First-principles data

ZnMgO2 (P3m1), neutral vacant Zn site, 36-atom simulation cell, with respect to the elemental phases
functional: DFT-LDA
remark: doubtful: it includes the strain energy of another functional's geometry
formation energy: 6.4 eV

Cd2HgSe3 (P3m1), neutral Cd-on-Hg antisite, 24-atom cell, from the pure elements
functional: MACE-MPA-0 (machine-learned potential)
formation energy: -0.8 eV

WTaS4 (P-6m2), neutral vacant W site, 24-atom simulation cell, with respect to the elemental phases
functional: MACE-MPA-0 (machine-learned potential)
remark: doubtful: it includes the strain energy of another functional's geometry
formation energy: 4.1 eV

AlGaP2 (P-4m2), neutral vacant Ga site, 32-atom simulation cell, with respect to the elemental phases
functional: SevenNet-l3i5+D3(BJ) (machine-learned potential)
formation energy: 3.2 eV

α-beryllium oxide, neutral vacant O site, 36-atom simulation cell, Be-rich chemical potentials
functional: DFT (PBEsol)
formation energy: 1.9 eV

AlScIn2O6 (P-6m2), neutral vacant O site (next to 3 Al), 40-atom simulation cell, with respect to the elemental phases
functional: r2SCAN+D3(BJ)-ATM
formation energy: 6.6 eV

γ-molybdenum monocarbide, neutral vacant Mo site, 36-atom simulation cell, Mo-rich chemical potentials
functional: r2SCAN meta-GGA
formation energy: 6.0 eV

Sc4MgZnS8 (F-43m), neutral S vacancy (next to 1 Mg and 3 Sc), 28-atom cell, from the pure elements
functional: PET-OMat-S+D3(BJ) (machine-learned potential)
formation energy: 4.3 eV